{"formula": "amorphous O-Al-Hf (25 at.% Al and 12.5 at.% Hf, balance O)", "case": "interstitial carbon, mean over sites", "xc": "r2SCAN meta-GGA", "remark": "the same calculation in HSE06 failed its lab check; a learned potential made the glass", "transition level above valence band (-2/-4) [eV]": 3.29, "transition level above valence band (+2/-1) [eV]": 2.73, "transition level above valence band (-1/-4) [eV]": 3.17, "transition level above valence band (+2/-2) [eV]": 2.78}
{"formula": "amorphous O-Y (40 at.% Y, balance O)", "case": "oxygen self-interstitial, mean over sites", "xc": "HSE06 hybrid DFT", "remark": "this method failed its lab check; a learned potential made the glass", "transition level above valence band (0/-1) [eV]": 2.10, "transition level below conduction band (0/-1) [eV]": 3.10, "transition level above valence band (-1/-2) [eV]": 1.23, "transition level below conduction band (-1/-2) [eV]": 3.96, "transition level above valence band (0/-2) [eV]": 1.67, "transition level below conduction band (0/-2) [eV]": 3.53}
{"formula": "amorphous O-Ga (40 at.% Ga, balance O)", "case": "interstitial titanium, mean over sites", "xc": "r2SCAN meta-GGA", "remark": "the same calculation in HSE06 failed its lab check; a learned potential made the glass; only 1 of 6 sites gave a value", "transition level above valence band (+1/0) [eV]": 2.26, "transition level above valence band (+2/0) [eV]": 2.56}
{"formula": "amorphous O-Ta (28.6 at.% Ta, balance O)", "case": "carbon-for-oxygen substitution, mean over sites", "xc": "r2SCAN meta-GGA", "remark": "the same calculation in HSE06 failed its lab check; a learned potential made the glass", "transition level above valence band (+2/+1) [eV]": 2.57, "transition level above valence band (+1/0) [eV]": 2.56, "transition level above valence band (0/-1) [eV]": 2.81, "transition level above valence band (-1/-2) [eV]": 2.35, "transition level above valence band (+2/0) [eV]": 2.56, "transition level above valence band (+1/-1) [eV]": 2.69}